[HSE06@PBE] (0001) phenacite-type Ge3N4 surface, 6.2 Å thick layer: valence band maximum below the vacuum level = 7.05 eV
[DFT-PBEsol] (010) Al5ScN6 surface [#12], 13.2 Å thick layer: valence band maximum below the vacuum level = 4.69 eV
[revPBE] GeCrTe3, two-dimensional structure: valence band maximum below the vacuum level = 4.76 eV
[HSE03] SnTiHf2S8 [#6], two-dimensional structure, 2-layer-thick film (remark: doubtful): valence band maximum below the vacuum level = 6.82 eV
[DFT (LDA)] Zr2SSe3 [#8], two-dimensional structure, 2-layer-thick film: valence band maximum below the vacuum level = 5.91 eV
[DFT-PBEsol] (110) KRbBrI surface [#123], 14.1 Å thick layer: valence band maximum below the vacuum level = 5.80 eV
[DFT-PBE] (101) Bi2O2Se surface [#139], 11.2 Å thick layer: valence band maximum below the vacuum level = 4.56 eV [experimental value: Bi2O2Se (I4/mmm): ionisation energy = 5.1 eV (n-type, valence band level)]
[DFT-PBEsol] SnSi5 [Imm2], (010) surface, 17.8 Å film, hydrogen-capped: valence band maximum below the vacuum level = 4.26 eV
[PBEsol+D3(BJ)] Al2SSe, two-dimensional structure (remark: doubtful): valence band maximum below the vacuum level = 6.27 eV
[SCAN] CsCl-type CsBr [Pm-3m], (110) surface, 12.0 Å film: valence band maximum below the vacuum level = 5.47 eV [experimental value: CsBr (Pm-3m): ionisation energy = 7.29 eV (photoelectric threshold)]
[r²SCAN+D4] LiO4I [#88], two-dimensional structure, 4-layer-thick film: valence band maximum below the vacuum level = 8.87 eV
[optB88-vdW] InSb3SeTe5 [Pm], sheet, 1 layer (remark: doubtful): valence band maximum below the vacuum level = 5.14 eV
[DFT-PBE] (0001) beta-Si3N4 surface, 7.3 Å thick layer: valence band maximum below the vacuum level = 5.77 eV
[DFT-PBE] low cristobalite (SiO2), (100)-oriented surface, 7.5 Å thick layer: valence band maximum below the vacuum level = 8.16 eV [experimental value: SiO2 (amorphous): ionisation energy = 9.4 eV]
[HSE06@PBE] (11-20) MgCdTe2 surface [#156], 11.4 Å thick layer: valence band maximum below the vacuum level = 6.01 eV
[r²SCAN+D3(BJ)] (11-20) Zn5SeTe4 surface [#160], 4.2 Å thick layer: valence band maximum below the vacuum level = 5.69 eV
[DFT-r2SCAN] (110) B1 SrSe surface, 8.8 Å thick layer: valence band maximum below the vacuum level = 4.37 eV
[RPBE] Bi2GaSbS6, sheet (remark: doubtful): valence band maximum below the vacuum level = 5.82 eV
[DFT-PBE] (001) SnPtSe surface [#198], 6.4 Å thick layer: valence band maximum below the vacuum level = 5.27 eV
[DFT-PBE] (100) beta-Ga2O3 surface, 6.1 Å thick layer: valence band maximum below the vacuum level = 7.05 eV
[DFT-HSE06] SnTiTeSSe2, two-dimensional structure (remark: doubtful: the step to a band edge, which was taken from another method's bands, may not hold here): valence band maximum below the vacuum level = 5.92 eV
[DFT-PBEsol] YOI [#129], two-dimensional structure, 2-layer-thick film: valence band maximum below the vacuum level = 6.28 eV
[DFT-PBEsol] (11-20) La2SSe2 surface [#187], 4.6 Å thick layer: valence band maximum below the vacuum level = 4.54 eV
[DFT-PBE] Mg2CdZnO4 [P4mm], (110) surface, 11.1 Å film: valence band maximum below the vacuum level = 4.73 eV
[HSE06@PBE] InSe [#160], two-dimensional structure, 2-layer-thick film: valence band maximum below the vacuum level = 6.00 eV
[DFT-PBE] (100) ZnCd2Se3 surface [#119], 8.5 Å thick layer: valence band maximum below the vacuum level = 5.67 eV
[DFT-r2SCAN] (001) Al4GeO8 surface [#12], 15.2 Å thick layer: valence band maximum below the vacuum level = 6.87 eV
[r²SCAN+D3(BJ)] WMoS2Se2 [Cm], sheet, 1 layer (remark: doubtful): valence band maximum below the vacuum level = 5.39 eV
[DFT-r2SCAN] InBNP [P3m1], (11-20) surface, 10.1 Å film: valence band maximum below the vacuum level = 4.71 eV
[PBE0@PBE] (100) SrCaO4 surface [#97], 12.1 Å thick layer: valence band maximum below the vacuum level = 5.44 eV
[PBE+D3(BJ)] In2Al3AsSb4 [R3m], (11-20) surface, 4.4 Å film: valence band maximum below the vacuum level = 5.10 eV
[HSE06@PBE] (001) RbF surface [#225], 10.9 Å thick layer: valence band maximum below the vacuum level = 7.42 eV